Calculated properties

We ran HSE06-D3(BJ)//r²SCAN+rVV10 on the reaction O-[C10H23Si]* + Ru(EtCp)2 → O-Ru(EtCp)* + [C10H23Si]EtCp (Ru(EtCp)2 = bis(ethylcyclopentadienyl)ruthenium) at a full inhibitor layer of (dimethylamino)dimethyl(octyl)silane (bound by SiMe2(nOct)(NMe2) + H* → SiC10H23* + C2H7N; 0.7 per nm²) on methylated a-SiO2 representing SiOCH, with surface densities of 2.8 nm⁻² for Si-CH3 and 1.4 nm⁻² for OH (1.45 nm² cell) (remark: not checked against measurements; a higher saddle may lie on the way; from a constrained structure, not a true saddle; one patch of a glass that a learned potential made; the slab may have a lower form) and found that its transition-state energy (relative to the separated reactants) is 3.06 eV and its activation barrier (from the adsorbed state) is 3.79 eV.